Computed values

compound & space group & system & functional & remark & result \\
\hline
PdSeS & Pca21 & - & PBE & doubtful & density of electronic states g(E) within roughly 0.4 eV on either side of the Fermi level 0.200 states/eV per atom \\
pyrite copper disulfide & - & -3% [111] uniaxial strain & PBEsol & - & density of electronic states g(E) within roughly 0.4 eV on either side of the Fermi level 0.502 states/eV per atom; strain-induced change in total energy 5.665 meV per atom; stress along the uniaxial loading direction (positive for tension) -3.760 GPa \\
Ru2CoNiSi8 & C2/m & biaxially strained by -1% in the (001) plane & LDA & - & density of electronic states g(E) within roughly 0.4 eV on either side of the Fermi level 0.245 states/eV per atom \\
ordered Ta0.5Nb0.5N & Pm & -2% [100] uniaxial strain & rev-vdW-DF2 & - & density of electronic states g(E) within roughly 0.4 eV on either side of the Fermi level 0.141 states/eV per atom \\
W2MoReS8 & Cm & +1% biaxial strain in the (100) plane & GFN1-xTB (tight binding) & - & density of electronic states g(E) within roughly 0.4 eV on either side of the Fermi level 0.228 states/eV per atom \\
HfTa2Nb4N7 & Cm & biaxially strained by +1% in the (001) plane & PBE & - & density of electronic states g(E) within roughly 0.4 eV on either side of the Fermi level 0.376 states/eV per atom; strain-induced change in total energy 3.268 meV per atom; avg. in-plane stress (+ = tension) 4.860 GPa \\
Sb10Te3 & R-3m & biaxially strained by +3% in the (0001) plane & PBEsol & - & density of electronic states g(E) within roughly 0.4 eV on either side of the Fermi level 0.239 states/eV per atom; strain-induced change in total energy 13.87 meV per atom; avg. in-plane stress (+ = tension) 2.402 GPa \\
ordered W0.75Mo0.25Te2 & Pm & -3% [100] uniaxial strain & PBE+D3(BJ) & - & density of electronic states g(E) within roughly 0.4 eV on either side of the Fermi level 0.274 states/eV per atom; strain-induced change in total energy 10.06 meV per atom; stress along the uniaxial loading direction (positive for tension) -4.354 GPa \\
Pb3ZrNb2O9 & P4mm & +1.6% axial strain along [001] at fixed cross-section & PBE & - & density of electronic states g(E) within roughly 0.4 eV on either side of the Fermi level 0.296 states/eV per atom \\
AgCd2AlTe4 & Pmm2 & - & PBE+D4 & - & density of electronic states g(E) within roughly 0.4 eV on either side of the Fermi level 0.044 states/eV per atom \\
Pd2As & Cmc21 & +1.5% (001) biaxial strain, out-of-plane dimension fixed & PBE & - & density of electronic states g(E) within roughly 0.4 eV on either side of the Fermi level 0.394 states/eV per atom; strain-induced change in total energy 4.732 meV per atom; avg. in-plane stress (+ = tension) 2.925 GPa \\
Pb3Si4Ge7 & Cm & using the Sn3Si4Ge7 cell parameters & PBEsol & - & density of electronic states g(E) within roughly 0.4 eV on either side of the Fermi level 0.113 states/eV per atom \\
TiTaNbCo9 & P4mm & - & r2SCAN & - & density of electronic states g(E) within roughly 0.4 eV on either side of the Fermi level 0.905 states/eV per atom \\
HfZr5N6 & P2/m & - & PBEsol & - & density of electronic states g(E) within roughly 0.4 eV on either side of the Fermi level 0.315 states/eV per atom; Hill-averaged shear modulus GH 159.9 GPa; aggregate Young's modulus Y (VRH) 400.9 GPa \\
Eu3In2O5F2 & I4/mmm & using the Ba3In2O5F2 cell parameters & PBEsol & doubtful & density of electronic states g(E) within roughly 0.4 eV on either side of the Fermi level 0.511 states/eV per atom; spin polarization near EF 87.24 % \\
Sb4P3I3 & Pm & - & PBEsol & doubtful & density of electronic states g(E) within roughly 0.4 eV on either side of the Fermi level 0.249 states/eV per atom \\
RuPtNi6Si8 & Pm & - & PBEsol & - & density of electronic states g(E) within roughly 0.4 eV on either side of the Fermi level 0.310 states/eV per atom \\
Co3NiSi8 & C2/m & -0.5% [010] uniaxial strain & PBEsol & - & density of electronic states g(E) within roughly 0.4 eV on either side of the Fermi level 0.280 states/eV per atom; strain-induced change in total energy 0.221 meV per atom; stress along the uniaxial loading direction (positive for tension) -1.056 GPa \\
Rh2NiAgAl12 & I4/mmm & - & LDA & - & density of electronic states g(E) within roughly 0.4 eV on either side of the Fermi level 0.362 states/eV per atom \\
Zr2Sn3Se10 & C2/m & biaxially strained by +3% in the (100) plane & PBE+D3(BJ) & - & density of electronic states g(E) within roughly 0.4 eV on either side of the Fermi level 0.270 states/eV per atom; strain-induced change in total energy 11.17 meV per atom; avg. in-plane stress (+ = tension) 2.259 GPa \\
RuCuAl12 & Amm2 & - & LDA & - & density of electronic states g(E) within roughly 0.4 eV on either side of the Fermi level 0.412 states/eV per atom \\
Ir2Ni6GeSi7 & Pm & - & LAK & - & density of electronic states g(E) within roughly 0.4 eV on either side of the Fermi level 0.249 states/eV per atom \\
Sn6S & P-31c & biaxially strained by +0.5% in the (0001) plane & vdW-DF & - & density of electronic states g(E) within roughly 0.4 eV on either side of the Fermi level 0.505 states/eV per atom \\
Nb2MoRu9 & P4/mmm & biaxially strained by -3% in the (110) plane & r2SCAN & - & density of electronic states g(E) within roughly 0.4 eV on either side of the Fermi level 0.949 states/eV per atom; strain-induced change in total energy 53.56 meV per atom; avg. in-plane stress (+ = tension) -19.84 GPa \\
WCo3 & Pmmm & treated as non-magnetic & r2SCAN & - & density of electronic states g(E) within roughly 0.4 eV on either side of the Fermi level 1.259 states/eV per atom \\
RuGe2 & Cmce & - & PBEsol & - & density of electronic states g(E) within roughly 0.4 eV on either side of the Fermi level 0.591 states/eV per atom \\
Nb2WMoS8 & Pmm2 & on the lattice of Nb2WMoSe8 & rev-vdW-DF2 & doubtful: the average over energy may be far from the value at the Fermi level itself, and can even change the other way & density of electronic states g(E) within roughly 0.4 eV on either side of the Fermi level 0.422 states/eV per atom \\
NbWSe4 & P-3m1 & biaxially strained by -1.6% in the (0001) plane & r2SCAN+D3(BJ) & - & density of electronic states g(E) within roughly 0.4 eV on either side of the Fermi level 0.380 states/eV per atom; strain-induced change in total energy 7.842 meV per atom; avg. in-plane stress (+ = tension) -3.718 GPa \\
Co2ZnO3 & C2/m & ferromagnetically ordered & vdW-DF-cx & - & density of electronic states g(E) within roughly 0.4 eV on either side of the Fermi level 0.811 states/eV per atom; spin polarization near EF -74.22 %; maximum spin magnetic moment on a single atom 2.554 Bohr magnetons \\
Ti3NiSi8 & Cmmm & - & PBEsol & - & density of electronic states g(E) within roughly 0.4 eV on either side of the Fermi level 0.469 states/eV per atom \\
rhenium ditelluride (ReTe2) & Pnma & - & LDA & - & density of electronic states g(E) within roughly 0.4 eV on either side of the Fermi level 0.560 states/eV per atom \\
TaMoO4 & P21/c & - & PBE & - & density of electronic states g(E) within roughly 0.4 eV on either side of the Fermi level 0.456 states/eV per atom \\